Formula, Symmetry, Case, Theory, Remark, Total energy with respect to the P31m configuration with 67% unlike-atom pairs [meV per atom]
Al3As2Ga3PSb3, P31m, P31m order with 33% unlike pairs, PBE+D3(BJ), doubtful: it includes the strain energy of another functional's geometry, 2.523
Na2LiGa3S3Se3, P31m, P31m order with 33% unlike pairs, DFT-PBE, -, -4.277